Ba3WO6 [C2/m] / r2SCAN+SOC / valence spin splitting 0.00 meV / valence spin splitting coefficient α 0.00 eV Å / conduction spin splitting 0.00 meV / conduction spin splitting coefficient α 0.00 eV Å
CsAgHfSe3 [P21/m] / r2SCAN+SOC / valence spin splitting 0.00 meV / valence spin splitting coefficient α 0.00 eV Å / conduction spin splitting 0.00 meV / conduction spin splitting coefficient α 0.00 eV Å
YKGeSe₄ [P2₁, no. 4] / r2SCAN+SOC / valence spin splitting 11 meV / valence spin splitting coefficient α 0.19 eV Å / conduction spin splitting 1 meV
SrB₂Se₄ [Cc, no. 9] / r2SCAN+SOC / valence spin splitting 8 meV / valence spin splitting coefficient α 0.15 eV Å / conduction spin splitting 10 meV
Cu₂BaRb₂H₆ [C2/m, no. 12] / r2SCAN+SOC / valence spin splitting 0.00 meV / valence spin splitting coefficient α 0.00 eV Å / conduction spin splitting 0.00 meV / conduction spin splitting coefficient α 0.00 eV Å
C10H8CaO11Zn [P2/c] / r2SCAN+SOC / valence spin splitting 0.00 meV / valence spin splitting coefficient α 0.00 eV Å / conduction spin splitting 0.00 meV / conduction spin splitting coefficient α 0.00 eV Å
Pb₂TeO₆ [P3̄1c, no. 163] / r2SCAN+SOC / valence spin splitting 0.00 meV / valence spin splitting coefficient α 0.00 eV Å / conduction spin splitting 0.00 meV / conduction spin splitting coefficient α 0.00 eV Å
Rb3HCl2 [P-3m1] / r2SCAN+SOC / valence spin splitting 0.00 meV / valence spin splitting coefficient α 0.00 eV Å / conduction spin splitting 0.00 meV / conduction spin splitting coefficient α 0.00 eV Å
ScCaIO₆ [P3̄1c, no. 163] / r2SCAN+SOC / valence spin splitting 0.00 meV / valence spin splitting coefficient α 0.00 eV Å / conduction spin splitting 0.00 meV / conduction spin splitting coefficient α 0.00 eV Å
Cu2HfSe3 [C2/m] / r2SCAN+SOC / valence spin splitting 0.00 meV / valence spin splitting coefficient α 0.00 eV Å / conduction spin splitting 0.00 meV / conduction spin splitting coefficient α 0.00 eV Å
SnGa₄Ba₄Se₁₂ [P4̄2₁c, no. 114] / r2SCAN+SOC / valence spin splitting 0.00 meV / conduction spin splitting 0.00 meV
Li₃TeSe₃Cl [R3m, no. 160] / r2SCAN+SOC / valence spin splitting 0.00 meV / valence spin splitting coefficient α 0.08 eV Å / conduction spin splitting 9 meV
C₁₃H₂₀Cl₂N₂Ru [Cc, no. 9] / r2SCAN+SOC / valence spin splitting 1 meV / conduction spin splitting 0.00 meV
C₃H₆N₂O₄ [P2₁/c, no. 14] / r2SCAN+SOC / valence spin splitting 0.00 meV / valence spin splitting coefficient α 0.00 eV Å / conduction spin splitting 0.00 meV / conduction spin splitting coefficient α 0.00 eV Å
GaCdON [Pca2₁, no. 29] / r2SCAN+SOC / valence spin splitting 7 meV / valence spin splitting coefficient α 0.25 eV Å / conduction spin splitting 0.00 meV
CoY₇I₁₂ [R3̄, no. 148] / r2SCAN+SOC / valence spin splitting 0.00 meV / valence spin splitting coefficient α 0.00 eV Å / conduction spin splitting 0.00 meV / conduction spin splitting coefficient α 0.00 eV Å